DFT results

## Ce-doped MgZnO2 (Pmc2₁) with 3.12% of the Zn sites replaced by Ce (6.6×10²⁰ cm⁻³), ordered alloy phase, periodic dopants in the neutral charge state, undoped r2SCAN lattice vectors, spin-orbit effects omitted
LAK on r2SCAN geometries results
remark: not checked against measurements
mean energy of the third-lowest majority-spin Ce f level in the conduction band (above the valence band edge): 5.35 eV
bottom of the third-lowest majority-spin Ce f level in the conduction band (above the valence band edge): 5.16 eV
top of the third-lowest majority-spin Ce f level in the conduction band (above the valence band edge): 5.52 eV
filling of the third-lowest majority-spin Ce f level in the conduction band: 0.0 %
share on Ce of the third-lowest majority-spin Ce f level in the conduction band: 84 %